At the DFT (PBEsol) level, ordered CoGe₀.₄Si₀.₆ [P4/mmm, tetragonal] (+0.75% biaxial strain in the (001) plane) shows a volume of 11.1 Å³/atom.
When Hf0.5Ti0.5O2 (orthorhombic, Pbcn) is measured, the optical gap is 3.42 eV (film, annealed, indirect allowed transition, XPS Hf:Ti 0.38:0.62, optical absorption). At the r2SCAN meta-GGA level, ordered Hf₀.₅Ti₀.₅O₂ [I-4m2, tetragonal] (+2% uniaxial strain along [001]) shows a calculated band gap of 2.78 eV.
At the PBE0@PBE level, ZnSnF₆ [Pm, monoclinic] (-4.5% biaxial strain in the (100) plane) shows a calculated smallest direct gap of 4.976 eV.
At the r²SCAN+rVV10 level, PbGeO₃ [R32, rhombohedral] shows a formation energy of -1.36 eV/atom.
At the PBE+D3(BJ) level, ReSeTe [R3m, rhombohedral] shows a density of states within about 0.2 eV of the Fermi level of 0.771 states/eV per atom and a mean Fermi velocity of 3.214 10⁵ m/s.
According to DFT (PBEsol), a two-dimensional (2D) nanosheet of YInTe₂Cl₂ (+2.4% biaxial strain in its plane) has a hole mass (harmonic mean over directions) of 0.747 m_e.
At the DFT (PBE) level, KMoO₄ [I4₁/a, tetragonal] (remark: doubtful) shows a density of states within about 0.4 eV of the Fermi level of 0.813 states/eV per atom.
At the DFT (PBE) level, MnCuTe₂ [P-3m1, trigonal] shows a density of states within about 0.2 eV of the Fermi level of 0.460 states/eV per atom, a mean Fermi velocity of 4.921 10⁵ m/s, a spin polarisation near the Fermi level of 29.29 % and a largest spin moment on one atom of 3.844 μB.